Simulation summary

cubic Y2O3 [Ia-3], Si on Y's site next to Zr on Y's site, charge -1, C1 symmetry
functional: PBEsol at r2SCAN's lattice
mean distance from Si to 2 O neighbours (for the defect's Si): 1.733 Å